First-principles data

crystal	system	functional	remark	difference of the Hf 4f binding energy from that of gaseous HfF4 (the solid's counted from the Fermi level, and the gas's from the vacuum level) [eV]
W(001)/orthorhombic Hf₀.₅Zr₀.₅O₂/W(001) stack with 6.0 extra O atoms per nm²	Hf atom (bonded to 6 O at 2.02 to 2.71 Å and 1 N at 2.14 Å; bonded to the added N; 3.0 Å into the orthorhombic Hf0.5Zr0.5O2 from the electrode's outer plane that the polarization points away from) at N on O's site (1.3 Å outside the electrode's outer plane that the polarization points away from) in a stack	PBEsol ΔSCF on r2SCAN geometries	atoms' shifts narrowly missed their lab check; one small model of the interface; the stack has a lower, rebuilt form; the oxide's binding energies are probably too high	-8.90